compound	space group	system	theory	result
monoclinic Mo2NbTa2S10	No. 8	sheet, 2 layers	vdW-DF	near-Fermi-level density of states (DOS, window half-width ≈ 0.2 eV) 0.434 states/eV per atom
hexagonal AuCuO2(10-10) surface	No. 194	10.3 Å film	r2SCAN	near-Fermi-level density of states (DOS, window half-width ≈ 0.2 eV) 0.442 states/eV per atom; degree of spin polarisation around E_F -3.84 %; maximum spin magnetic moment on a single atom 0.051 μB
monoclinic Al6Pd5(110) surface	No. 12	11.0 Å film	PBEsol	near-Fermi-level density of states (DOS, window half-width ≈ 0.2 eV) 0.465 states/eV per atom
trigonal In2La3Ge(10-10) surface	No. 164	14.0 Å film	vdW-DF3-opt1	near-Fermi-level density of states (DOS, window half-width ≈ 0.2 eV) 0.941 states/eV per atom
tetragonal Zr2O(001) surface	No. 136	6.5 Å film	r2SCAN	near-Fermi-level density of states (DOS, window half-width ≈ 0.2 eV) 0.675 states/eV per atom
Ca2PtAu	Amm2	(010) surface, 7.8 Å film	rev-vdW-DF2	near-Fermi-level density of states (DOS, window half-width ≈ 0.2 eV) 0.421 states/eV per atom
monoclinic PtTe5(100) surface	No. 10	10.2 Å film	rVV10	near-Fermi-level density of states (DOS, window half-width ≈ 0.2 eV) 0.621 states/eV per atom
Fe6Co	I4/mmm	(110) surface, 5.9 Å film	PBEsol	near-Fermi-level density of states (DOS, window half-width ≈ 0.2 eV) 1.000 states/eV per atom; degree of spin polarisation around E_F -31.08 %; maximum spin magnetic moment on a single atom 2.740 μB